DFT results

r2SCAN+rVV10 predicts that C₄H₄BI₃N₂ (P1̄) has a formation energy of -0.16 eV/atom.
HSE06 gives Mg4 Nb2 Se9 (P6₃/m) a formation energy of -1.02 eV/atom.
RPA@r2SCAN gives A15 V₃Pd a formation energy of -0.17 eV/atom.
r²SCAN gives Pb5 S1 Se3 Te1 (I4mm) a formation energy of -0.62 eV/atom.
optB86b-vdW gives TaRhCu4 (F-43m) a formation energy of -0.12 eV/atom.
LDA predicts that C2H4P4 (Cc) (remark: doubtful: it includes the strain energy of another functional's geometry) has a formation energy of 0.14 eV/atom.
PBEsol gives AgAu2CoIn2 (P3m1) a formation energy of 0.05 eV/atom.
PBEsol gives Al6 As3 In1 Sb4 (R3m) a formation energy of -0.18 eV/atom.
rVV10 gives C₆H₁₄Fe₂N₄O₄S₂ (P1̄) a formation energy of -0.29 eV/atom.
PET-OMAD-S (machine-learned potential) gives Al1 Cu1 S1 Se1 (C2/m) a formation energy of -0.61 eV/atom.
PBEsol gives Co6 Hf4 Li1 Mg3 (Pm) a formation energy of -0.02 eV/atom.
r²SCAN predicts that Bi1 La6 O6 Sb1 (Cm) has a formation energy of -3.11 eV/atom.